formula	symmetry	functional	self-consistent r2SCAN magnetocrystalline anisotropy constant K [MJ/m³]	MCA energy per magnetic atom calculated self-consistently with r²SCAN [meV]
MnIr2Al4	R-3m	r²SCAN with spin-orbit coupling, self-consistent	-3.25	-2.112
Y<sub>2</sub>Mn<sub>2</sub>Co<sub>15</sub> intermetallic	R-3m, no. 166	r²SCAN with spin-orbit coupling, self-consistent	1.25	0.112
CuAu-I-type MnIr	-	r²SCAN with spin-orbit coupling, self-consistent	-21.94	-3.714
Tc<sub>2</sub>FeB<sub>2</sub> (technetium iron boride)	P4/mbm, no. 127	r²SCAN with spin-orbit coupling, self-consistent	1.91	0.6025